First-principles data

Compound, System, Method, Remark, Bader charge q_Bader of that O [e]
interstitial O in amorphous InGaZnO4 of low density (4.75 g/cm³), "charge -1, with O bonded to Ga at 2.02 Å, Zn at 2.07 Å, Zn at 2.09 Å, In at 2.35 Å", r²SCAN, a learned potential made the glass, -1.10